Simulation summary

- SnC [P63mc], neutral Sn vacancy (site 2 of 2), 32-atom cell, C-rich: revPBE+D3(BJ) (remark: doubtful: it includes the strain energy of another functional's geometry) defect formation enthalpy ΔHf 7.63 eV
- alpha-Zn3P2 [P42/nmc], neutral Li interstitial, 40-atom cell: PBE maximum host-atom displacement Δr_max 0.192 Å
- tetraindium tritelluride (In4Te3) [No. 166], neutral indium-site vacancy (next to 3 In and 3 Te), simulation box of 28 atoms: r²SCAN near-Fermi-level density of states (DOS, window half-width ≈ 0.4 eV) 0.405 states/eV per atom
- hexagonal diamond (carbon), (0001) facet, H-terminated 14.6 Å slab: HSE06@PBE calculated smallest direct gap 2.971 eV; vs experiment: bulk C (diamond, Fd-3m): smallest direct gap 7.0 eV (approximate, optical spectrum threshold)
- InAlSbBi [No. 160], (11-20) facet, 9.2 Å slab: PBE+rVV10L calculated smallest direct gap 0.720 eV
- Al3NO3 [R-3m], C substituting for N, 1 in 4: LDA total magnetization of the cell 1 μB, max. atomic spin moment ms 0.543 μB
- CrMo3C2N2 [P-6m2], (11-20) surface, 7.1 Å film: r²SCAN (remark: doubtful: it includes the strain energy of another functional's geometry) surface energy σ 2.92 J m-2
- FeCu5PtNi [No. 38]: EAM (force field) shear sound speed (polycrystalline) 2.159 km s⁻¹, Debye temperature (elastic) 317.8 K
- zirconia (ZrO2) [No. 137], (100) facet, 3.6 Å slab: PBE EA 2.54 eV; vs experiment: ZrO2 (phase not stated): electron affinity 2.4 eV
- Mg2HgZn2Te5 [No. 160], (11-20) facet, 9.0 Å slab: PBE VBM depth below vacuum 5.41 eV
- GeSi3O8 [No. 10], neutral antisite silicon on the germanium sublattice, 48-atom supercell, referenced to the pure elements: r²SCAN defect formation enthalpy ΔHf -3.33 eV
- ZrSnC2 [No. 156], neutral carbon-site vacancy (site 4 of 8), simulation box of 48 atoms: PBE (remark: doubtful: the moment doesn't fit the electron count, so bands are partly filled on this k-mesh) calculated maximum gap around the Fermi energy 0.350 eV, calculated electronic gap between occupied and empty levels 0.000 eV